First-principles data

With r2SCAN+U, we obtain for quadruple perovskite BiCu3Mn4O12 a N(E_F) with SOC of 0.14 per eV per atom. With r2SCAN, we obtain for Y2Re3Al (#194) a N(E_F) with SOC of 0.60 per eV per atom.